ordered Hf0.5Zr0.5O2 (space group Pc, no. 7), Y-for-Hf substitution (YHf), polar orthorhombic phase, Hf and Zr in alternate (001) planes, charge 0, spin 1/2, about C1 symmetry, nucleus: Zr with 7 O at 2.03 to 2.29 Å, 2.29 Å from the atom with the most spin by PBEsol on HSE06 geometries (remark: a lower, rearranged state exists; the defect's images may have set the spin's place; the isotropic part is numerically unsure by about 3 MHz; the isotropic part lacks core polarization) → isotropic ⁹¹Zr hyperfine coupling a 3.97 MHz
baddeleyite (ZrO2), vanadium-for-Zr substitution, charge -2, spin 3/2, about C1 symmetry, nucleus: Zr with 7 O at 2.03 to 2.28 Å, 3.14 Å from the atom with the most spin by DD-PBE0 on HSE06 geometries (remark: hardly checked against measurements for such a metal; the isotropic part is numerically unsure by about 3 MHz; the isotropic part lacks core polarization) → isotropic ⁹¹Zr hyperfine coupling a -1.63 MHz
alpha-Al2O3 (space group R-3c, no. 167), Ca–Zr complex (CaAl–ZrAl), charge +2, spin 1, about C1 symmetry, nucleus: Zr with 6 O at 2.00 to 2.10 Å, part of the defect, 5.35 Å from the atom with the most spin by HSE (remark: the isotropic part is numerically unsure by about 3 MHz; the isotropic part lacks core polarization) → isotropic ⁹¹Zr hyperfine coupling a 0.16 MHz
quartz (SiO2) (space group P3_221, no. 154), Ge–Zr complex (GeSi–ZrSi), charge -1, spin 1/2, about C1 symmetry, nucleus: Zr with 5 O at 1.92 to 2.57 Å, part of the defect, 3.15 Å from the atom with the most spin by DD-PBE0 on HSE06 geometries (remark: a lower, rearranged state exists; the isotropic part is numerically unsure by about 3 MHz; the isotropic part lacks core polarization) → isotropic ⁹¹Zr hyperfine coupling a -2.04 MHz
tetragonal ZrSiO4 (space group I4_1/amd, no. 141), F–P complex (FO–PSi), charge -1, spin 1/2, about C1 symmetry, nucleus: Zr with 1 F at 2.10 Å and 7 O at 2.17 to 2.33 Å, 3.47 Å from the atom with the most spin by r2SCAN on HSE06 geometries (remark: hardly checked against measurements for such a metal; this charge is never the stable one; much of the isotropic part may be the PAW potential's error; the isotropic part is numerically unsure by about 3 MHz; the orbital term is left out, and may be large; the isotropic part lacks core polarization; in a test radical the isotropic part was over 25% off the all-electron value) → isotropic ⁹¹Zr hyperfine coupling a 38.6 MHz